DFT results

r2SCAN's bands fitted to HSE06's (with spin-orbit coupling) gives monoclinic SrBiO3 (temperature: 300, bands: hse06, carriers: holes, doping: 19) an electronic band gap used (HSE06 hybrid functional, spin-orbit effects included) of 1.06 eV. r2SCAN's bands fitted to HSE06's (with spin-orbit coupling) gives Mg(OH)F (No. 62) an electronic band gap used (HSE06 hybrid functional, spin-orbit effects included) of 6.99 eV. r2SCAN's bands fitted to HSE06's (with spin-orbit coupling) gives SrSnI4 (C2/m) an electronic band gap used (HSE06 hybrid functional, spin-orbit effects included) of 2.81 eV. r2SCAN's bands fitted to HSE06's (with spin-orbit coupling) gives 2H-GaS an electronic band gap used (HSE06 hybrid functional, spin-orbit effects included) of 2.18 eV.